{"compound": "orthorhombic TiSi2", "space_group": "Fddd", "system": "migration of the Cr interstitial, lattice parameters a < b < c", "method": "r2SCAN", "Bader charge of Cr in the lowest-energy configuration [e]": -0.34, "local magnetic moment on Cr in the most stable configuration [Bohr magnetons]": 0, "defect relaxation volume in the ground state [Å3]": 16.6, "nearest chromium-silicon separation in the lowest-energy state [Å]": 2.10, "nearest chromium-titanium separation in the lowest-energy state [Å]": 2.46}
{"compound": "orthorhombic ZrSi2", "space_group": "Cmcm", "system": "Cr_Zr defect", "method": "r2SCAN", "net Bader charge of chromium [e]": 0.77, "magnetic moment on the Cr atom [Bohr magnetons]": 2.95, "V_rel [Å3]": -6.1, "minimum Cr-Si distance [Å]": 2.64}
{"compound": "CrSi2", "space_group": "P6222", "system": "C40 structure", "method": "r2SCAN", "q_Bader(Cr), 10-fold Si-coordinated site [e]": 0.37, "silicon (Si) Bader charge on the site next to 5 Si and 5 Cr [e]": -0.19}
{"compound": "CoSi2", "space_group": "Fm-3m", "system": "Cr migration by the interstitial mechanism", "method": "r2SCAN", "Bader charge of Cr in the lowest-energy configuration [e]": 0.66, "local magnetic moment on Cr in the most stable configuration [Bohr magnetons]": 1.91, "defect relaxation volume in the ground state [Å3]": 6.9, "nearest chromium-silicon separation in the lowest-energy state [Å]": 2.44, "nearest chromium-cobalt separation in the lowest-energy state [Å]": 2.61}
{"compound": "cubic W", "space_group": "Pm-3n", "system": "Cr_i defect", "method": "r2SCAN", "net Bader charge of chromium [e]": -0.08, "magnetic moment on the Cr atom [Bohr magnetons]": 0, "V_rel [Å3]": 16.4, "minimum Cr-W distance [Å]": 2.24}
{"compound": "cubic IrAl", "space_group": "Pm-3m", "system": "Cr_Ir defect", "method": "r2SCAN", "net Bader charge of chromium [e]": -0.62, "magnetic moment on the Cr atom [Bohr magnetons]": 0.97, "V_rel [Å3]": -1.7, "minimum Cr-Al distance [Å]": 2.53, "minimum Cr-Ir distance [Å]": 3.00}
{"compound": "hexagonal Os", "space_group": "P63/mmc", "system": "Cr diffusion by exchange with a vacancy, Os-site substitutional–vacancy pair, vacancy also on the Os site", "method": "r2SCAN", "net Bader charge of the Cr atom in the transition state [e]": 0.92, "magnetic moment of Cr at the transition state [Bohr magnetons]": 1.27, "transition-state relaxation volume [Å3]": -3.2, "shortest Cr-Os interatomic distance at the saddle point [Å]": 2.38}